First-principles data

PET-OMat-S (machine-learned potential) gives La2Ni3ZnSb4 (P-4m2, no. 115) (uniaxial strain ε = +0.5% along [110]) a V/N of 21.3 Å3/atom.

r2SCAN+rVV10 gives VAs (I41md) a formation energy of -0.55 eV/atom.

r2SCAN+D3(BJ) gives In2AlGaSe6 (R3m, no. 160) (uniaxial strain ε = -0.75% along [11-20]) an average electron effective mass of 0.16 m₀.

rVV10 predicts that carbon bisulfide (Pnma, no. 62) (at p = 0.5 GPa) has a min. optical phonon freq. at Γ (imag. as negative) of 28.63 cm⁻¹.

DFT-HSE06 predicts that LaCoSn6 (P4/mmm, no. 123) has a min. optical phonon freq. at Γ (imag. as negative) of -46.28 cm⁻¹.

DFT-HSE06 gives Pd2P (Cmc2_1, no. 36) a V/N of 14.4 Å3/atom.

DFT-r2SCAN predicts that Zn3Se2Te (I-4m2, no. 119) (uniaxial strain ε = +3% along [100]) has a hole effective mass (harmonic mean over directions) of 0.269 m₀, a median optical transition energy E_med of 5.422 eV, a ΔE vs. the undeformed cell of 4.873 meV atom⁻¹ and a uniaxial tensile stress (negative in compression) of 2.116 GPa.

rMS-RPBEl gives Li2MgY3S6 (C2/m) a DOS within ~0.4 eV of EF of 0.228 states/eV per atom.

BLYP gives NiAgSn2 (P2_1/m, no. 11) a theoretical E_gap of 0.00 eV.

DFT (LDA) gives TiTa2WS8 (P2/m, no. 10) a DOS within ~0.4 eV of EF of 0.475 states/eV per atom.

revTPSS gives In2Al3AsP4 (R3m, no. 160) a hole effective mass (harmonic mean over directions) of 0.272 m₀.

HSE06+D3(BJ) gives C16H10HgN4O2 (P-1, no. 2) (at p = 1.5 GPa) a theoretical lowest direct bandgap of 2.493 eV.